r2SCAN predicts that an In atom (bonded to 5 O; 3.11 Å from the defect) at interstitial H (charge -1; as a hydroxyl; nearest metals Zn at 2.6 Å, In at 2.8 Å, In at 2.9 Å, In at 3.1 Å and In at 3.1 Å) in amorphous In-Ga-Zn oxide (In:Ga:Zn = 5:1:3) (remark: not checked against measurements; a learned potential made the glass; metals trap two of the electrons, and in HSE06 such forms are almost never as stable as charge +1; includes a lasting rearrangement of the glass; without the cell's charged background, about 0.2 eV higher per unit of positive charge; with the core hole its sign may differ) has an initial-state ΔBE(In 1s) vs. the In mean in the defect-free film of -0.03 eV and an In 1s binding energy shift in the initial-state approximation, relative to the same atom without the defect of 0.09 eV. PBEsol predicts that randomly distributed Zr vacancies in Al3Zr (Pm-3m) (5.8 defects per 100 lattice sites, i.e. 23% of the Zr sublattice) has a d_min(Zr–Zr) of 3.96 Å, a shortest Zr–Al distance of 2.80 Å and a d_min(Al–Al) of 2.69 Å. HSE06 predicts that Sn on In's site next to a vacancy of In in InGaZnO4 (P2/m) (with its cations ordered, in its lowest form at each charge) (remark: the supercell may bias an open shell's anisotropy; not checked against measurements) has a change in formation energy per unit tensile biaxial strain in the (001) plane for charge state -1 with the Fermi level at the valence band maximum of 54 meV/% and a strain sensitivity of the charged-state formation energy at the VBM, q = -1, uniaxial tensile stress along [100], signed per unit tensile strain of 27 meV/%. r²SCAN+rVV10 predicts that wurtzite Al0.67Sc0.33N with B on 16.7% of the cation sites ((0001) film at +1% biaxial strain, one quasi-random Al24Sc16B8N48 cell) has a cell volume normalised by the number of cation sites of 22.01 Å³, a ratio of lattice constants c/a of 1.480, a ⟨u⟩ of 0.4100 and a mean of the two in-plane normal stresses (positive in tension) of 1.1 GPa. HSE06+rVV10 on r²SCAN+rVV10 geometries gives one Pd adatom on free-standing graphene with an alternating N,O rim-substituted divacancy (4 substituted sites) (remark: the same calculation in r2SCAN+rVV10 missed its lab check) a −ΔE_ads at the most stable site, relative to the free atom of 1.54 eV and a lowest-energy-site energy with respect to an adatom on the pristine monolayer of -0.36 eV. HSE06 gives a nitrogen-for-oxygen substitution (N_O) in rhombohedral perovskite LaAlO3 (most stable configuration of each charge state) (remark: rough, as the host's stress is far from linear; not checked against measurements) an algebraically smallest eigenvalue of P_ij, the elastic dipole tensor, in the +3 charge state with E_F at the valence-band edge (positive if the crystal expands) of 11.0 eV, a second-largest principal value of the elastic dipole tensor P_ij at q = +3 with the Fermi level at the valence band edge (positive sign for expansion) of 11.1 eV and a largest elastic dipole eigenvalue at charge +3, Fermi energy at the valence-band maximum (positive if the lattice expands) of 29.3 eV. RPA@PBEsol//r²SCAN+rVV10 gives NH3 adsorbed on α-cristobalite SiO2(101) with 4.9 NH2 per nm² (coverage 0.61 per nm², intact) (remark: not checked against measurements; the surface is metastable, as it has a lower form) an adsorbate binding energy E_b (more negative = stronger binding) of -0.31 eV. rev-vdW-DF2 predicts that the dissociation of adsorbed CH3NH into adsorbed CH3 and NH on the Si-terminated NbSi2(10-12) surface (remark: not checked against measurements; the surface itself rearranges) has a ΔE_rxn (species adsorbed separately) of -0.69 eV. r²SCAN+rVV10//rev-vdW-DF2 predicts that the H-elimination step cyclo[C(CH2)CHCHCHCH]* → cyclo[C(CH2)CCHCHCH]* + H* on an Pt(111) slab (remark: not checked against measurements) has a ΔE_rxn (species adsorbed separately) of 0.72 eV. transition-state theory on optB88-vdW//r²SCAN+rVV10 gives RuO4 adsorbed on a full inhibitor layer of trichloro(propyl)silane (bound by Si(nPr)Cl3 → SiC3H7Cl2* + Cl*; 2.0 per nm²), less one molecule per cell, on pristine Cu(111) (surface cell area 1.48 nm²) (remark: not checked against measurements; with estimated vibrations) an Arrhenius activation energy for molecular desorption (250 °C) of 2.73 eV, a decadic logarithm of the molecular desorption rate constant in s⁻¹ at 150 °C of -15.5, a decadic logarithm of the molecular desorption rate constant in s⁻¹ at 250 °C of -9.2 and a decadic logarithm of the molecular desorption rate constant in s⁻¹ at 350 °C of -5.0. LDA gives a (110)-oriented SrTiO3/BaTiO3 perovskite superlattice (period of 1 + 3 cation planes, relaxed to zero stress) (remark: not checked against measurements) a formation energy relative to 0.25 perovskite SrTiO3 + 0.75 perovskite BaTiO3 of 15.5 meV per formula unit. r2SCAN predicts that RuAl (Pm-3m) (sheared along [11-1] on (112), cell otherwise free to relax) (remark: run without spin, though a magnetic state lies lower at the highest stress; past the first instability in r2SCAN) has a Ru-Al bond length (most elongated bond of this type) under a shear strain of 21% of 2.853 Å, a Ru-Al bond length (most elongated bond of this type) under a shear strain of 24.5% of 2.927 Å, a Ru-Al bond length (most elongated bond of this type) under a shear strain of 26.5% of 2.970 Å, a Ru-Al bond length (most elongated bond of this type) under a shear strain of 28% of 3.006 Å and a Ru-Al bond length (most elongated bond of this type) under a shear strain of 31.5% of 3.091 Å. r²SCAN+rVV10//rev-vdW-DF2 predicts that PF adsorbed on Si-terminated IrSi(011) (axes b < a < c) (remark: the same calculation in rev-vdW-DF2 missed its lab check) has an E_f [HF(g)/PH3(g)/H2(g) reference] of -1.65 eV. transition-state theory with Eckart tunneling on PW6B95-D3(BJ)//ωB97X-D3(BJ) predicts that the gas-phase ligand exchange Al(C2H5)3 + AlH3 → AlH(C2H5)2 + AlH2(C2H5) (remark: not checked against measurements; in ωB97M-V at 300 °C it's limited by collisions, so only an upper bound; overstated, as the saddle lies below the reactants; the pair may be trapped as a complex) has a log10(k_∞/cm³ molecule⁻¹ s⁻¹) at 100 °C of -9.4, a log10(k_∞/cm³ molecule⁻¹ s⁻¹) at 200 °C of -9.3, a log10(k_∞/cm³ molecule⁻¹ s⁻¹) at 300 °C of -9.3 and a log10(k_∞/cm³ molecule⁻¹ s⁻¹) at 400 °C of -9.3. HISS predicts that interstitial H near the SiO2/Si0.75Ge0.25(001) interface, with the Si0.75Ge0.25 strained to Si (host a-SiO2, depth from interface 1: 5.6 Å, bonded neighbors: 1 O at q = +1, 1 Si at q = -1) (remark: one site in one model; its depth differs with its charge; the same calculation in HSE06 missed its lab check) has a (+1/-1) charge transition level above the VBM of Si0.75Ge0.25 of 0.91 eV. transition-state theory on r²SCAN+rVV10 gives (dimethylamino)trimethylsilane adsorbed on amorphous Si3N4 surface with 4.3 F atoms and 4.3 NH groups per nm² (surface cell area 1.16 nm²) (remark: not checked against measurements; one patch of a glass that a learned potential made; the slab has a lower form) an Arrhenius activation energy for molecular desorption (250 °C) of 0.65 eV, a log10(ν_des / s⁻¹) for desorption of the intact molecule at 250 °C of 18.0, a decadic logarithm of the molecular desorption rate constant in s⁻¹ at 150 °C of 10.3, a decadic logarithm of the molecular desorption rate constant in s⁻¹ at 250 °C of 11.8 and a decadic logarithm of the molecular desorption rate constant in s⁻¹ at 350 °C of 12.8.